Simulation summary

trigonal Te [P3121], (10-11) surface, 11.6 Å film
functional: r²SCAN
remark: doubtful: it includes the strain energy of another functional's geometry
γ_surf: 0.4 J/m^2

distrontium cuprate (Sr₂CuO₃) [Immm], (001) face, t_film = 19.1 Å
functional: MACE-MPA-0 (machine-learned potential)
γ_surf: 0.5 J/m^2

TiNbO4 [I-4m2], (100) surface, 7.8 Å film
functional: r²SCAN
γ_surf: 0.8 J/m^2

α-Al2O3 [R-3c], (0001) surface, 6.6 Å film
functional: MACE-MPA-0+D3(BJ) (machine-learned potential)
γ_surf: 1.9 J/m^2
lab value: Al2O3 (R-3c): mean surface energy 1 J/m² (from equilibrium with liquid nickel, sessile drop)

Zn2CdS3 [Cmc21], (100) surface, 11.9 Å film
functional: SevenNet-l3i5 (machine-learned potential)
γ_surf: 0.4 J/m^2

ordered Sc₀.₅Al₀.₂₅In₀.₂₅N [Cm], (010) face, t_film = 7.8 Å
functional: BLYP
remark: doubtful: it includes the strain energy of another functional's geometry
γ_surf: 1.9 J/m^2

tantala (Ta₂O₅) [Cmmm], (010) face, t_film = 13.0 Å
functional: r²SCAN
γ_surf: 0.8 J/m^2

ordered GaP₀.₂As₀.₄Sb₀.₄ [R3m], (11-20) face, t_film = 4.1 Å
functional: PBEsol
γ_surf: 0.5 J/m^2

GaLa₃ [Pm-3m], (111) face, t_film = 5.7 Å
functional: MACE-MPA-0 (machine-learned potential)
γ_surf: 0.6 J/m^2

Fe₃Re [P6₃/mmc], (0001) face, t_film = 4.0 Å
functional: r²SCAN
remark: doubtful: it includes the strain energy of another functional's geometry
γ_surf: 2.5 J/m^2

Zn2SeTe [P3m1], (11-20) surface, 6.3 Å film
functional: LDA
remark: doubtful: it includes the strain energy of another functional's geometry
γ_surf: 0.5 J/m^2

zinc-blende aluminum nitride, (110) face, t_film = 9.3 Å
functional: LDA
remark: doubtful: it includes the strain energy of another functional's geometry
γ_surf: 2.5 J/m^2

SnNiRuSi [Pmn2₁], (100) face, t_film = 3.7 Å
functional: PET-OMat-S (machine-learned potential)
γ_surf: 1.2 J/m^2

ScAu2In [Fm-3m], (110) surface, 9.5 Å film
functional: WC
remark: doubtful: it includes the strain energy of another functional's geometry
γ_surf: 1.1 J/m^2

ordered Zr₀.₂Ti₀.₈N [I4/m], (001) face, t_film = 6.5 Å
functional: PBE
γ_surf: 1.2 J/m^2

palladium tetrafluoride (PdF₄) [I4₁md], (100) face, t_film = 9.9 Å
functional: PBE
remark: doubtful: it includes the strain energy of another functional's geometry
γ_surf: 0.6 J/m^2

C14 Mg₂Sr, (10-10) face, t_film = 11.1 Å
functional: PBEsol
γ_surf: 0.6 J/m^2

ordered In₀.₅Ga₀.₅Sb [P3m1], (11-20) face, t_film = 4.5 Å
functional: PET-MAD-S 1.6 (machine-learned potential)
γ_surf: 0.4 J/m^2

hafnium nitride (HfN) [P6₃/mmc], (10-10) face, t_film = 8.2 Å
functional: PBE
γ_surf: 2.0 J/m^2

Al₂InMgSi₂ [Pmn2₁], (100) face, t_film = 7.9 Å
functional: PET-MAD-S 1.6 (machine-learned potential)
γ_surf: 0.7 J/m^2

CrB-type CaSi [Cmcm], (001) surface, 3.9 Å film
functional: r²SCAN
remark: doubtful: it includes the strain energy of another functional's geometry
γ_surf: 0.9 J/m^2

CaPtGa [Pnma], (010) surface, 4.4 Å film
functional: PET-OMAD-S (machine-learned potential)
γ_surf: 0.9 J/m^2

bismuth arsenide (BiAs) [C2/m], (100) face, t_film = 3.6 Å
functional: PET-OMAD-S (machine-learned potential)
γ_surf: 0.2 J/m^2

PdAg₂O₂ [Immm], (010) face, t_film = 9.1 Å
functional: r²SCAN
γ_surf: 0.9 J/m^2